Computed values

hydrogen-terminated Ge(111) surface, reaction SiH2Cl2(g) + H* → SiHCl2* + H2(g) (exchange with a surface group; the two bonds swap partners) at a surface Ge atom, 1.25 nm² slab cell by RPBE//r2SCAN+rVV10 (remark: not checked against measurements) → adsorption energy before reaction (negative if bound) 0.22 eV, reaction energy (from the separated reactants to the separated products) 0.09 eV, reaction energy (from the separated reactants to the adsorbed products, before desorption) 0.10 eV, desorption energy of the gaseous product -0.01 eV
AlCl₃I(ads) → AlCl₃(ads) + I(ads) on Al-terminated γ-TiAl(110) by harmonic transition-state theory on rev-vdW-DF2 (remark: this method missed its lab check on barriers) → log10 of the forward rate constant in s⁻¹ (200 °C) 4.7, log10 of the forward rate constant in s⁻¹ (300 °C) 6.0, log10 of the forward rate constant in s⁻¹ (400 °C) 6.9, log10 of the backward rate constant in s⁻¹ (300 °C, per site at unit coverages) 0.4
amorphous oxide with a metal composition of In:Ga:Zn = 1:3:2, Ga atom (neighbours O at 1.83, 1.85 and 1.92 Å; H at 1.57 Å; nearest metal Ga at 2.88 Å; 1.57 Å from the defect) at an O vacancy holding one H (charge -1; as H on metal; the missing O was bonded to 1 In and 3 Ga; nearest metals Ga at 1.8 Å, Ga at 2.2 Å, In at 2.2 Å, Ga at 2.4 Å and Ga at 3.0 Å) by r²SCAN (remark: such values missed their lab check; a learned potential made the glass; metals trap two of the electrons, and in HSE06 such forms are almost never as stable as charge +1; includes a lasting rearrangement of the glass) → quadrupole coupling C_Q of ⁷¹Ga 20.6 MHz, field-gradient asymmetry η 0.47
hydrogen interstitial (H_i) in amorphous In-Ga oxide with In:Ga = 1:5, 180-atom supercell, sample 8 by HISS + transition-state theory with r2SCAN prefactors (remark: a learned potential made the glass; the activation energy is too high, to judge by measurements) → log10 of the defect's diffusivity in cm²/s (charge +1, at 100 °C) -17.6, log10 of the defect's diffusivity in cm²/s (charge +1, at 200 °C) -13.9, log10 of the defect's diffusivity in cm²/s (charge +1, at 300 °C) -11.6, log10 of the defect's diffusivity in cm²/s (charge +1, at 400 °C) -9.9
4-layer stack of InSe in AbbA CaaC AbbA BaaB stacking, sites labeled bottom to top, uppercase for anions and lowercase for cations by r2SCAN+rVV10 → spacing between the facing atomic planes of layers 1 and 2 (from the bottom) 3.123 Å, spacing between the facing atomic planes of layers 2 and 3 (from the bottom) 3.115 Å, spacing between the facing atomic planes of layers 3 and 4 (from the bottom) 3.166 Å
the aqueous equilibrium [VO2(H2O)4]⁺ + HF ⇌ [VOF(OH)(H2O)3]⁺ + H2O by ωB97M-V/SMD//B3LYP-D4 with no outer waters (remark: not checked against measurements, and ωB97M-V/SMD's mean absolute error on binding constants is 8.1 log units) → log10 of the equilibrium constant at 25 °C 4.7, standard Gibbs energy of reaction at 25 °C -26.7 kJ/mol
wurtzite AlN, Bᵢ defect, +1 charge state, 1 × 10²⁰ defects per cm³, at 300 K within the relaxation time approximation, excluding scattering by free carriers by r2SCAN + T-matrix and Boltzmann transport (remark: this method missed its lab check on dopants that give free carriers; the defect's scattering is probably a little low) → phonon frequency (below which 50% of the heat is carried) 3.1 THz, phonon mean free path (below which 50% of the heat is carried) 650 nm
gaseous SiF(OSiH3), name: fluoro(siloxo)silicon by ωB97M-V without VV10//ωB97X-D3(BJ) → dipole moment 0.81 D